DFT results

Crystal, System, Method, Remark, Electron Schottky barrier shift (positive if the effective work function rises) [eV]
"Al substituting for N in a stack of amorphous Ta2O5 sandwiched between TiN(001) electrodes, with 5.2 nm⁻² of excess O", "interface 1, 1.5 Å from the electrode's outermost plane, site with 5 Ti neighbours, 8.6×10¹³ per cm²", PBEsol, one site in one model; the defect moves or rebonds away from this site; includes a wider rearrangement of the stack; only its sign was checked against measurements, -0.46
Ge on Hf's site in a stack of monoclinic HfO2(010) between Mo(110) electrodes with 5.6 more O per nm², "2.8 Å from the electrode's outer plane at interface 1, at a site bonded to 7 O, 9.4×10¹³ per cm²", PBEsol, one site in one model; includes another atom's leaving its site; another form of the defect shifts it differently; only its sign was checked against measurements, 0.33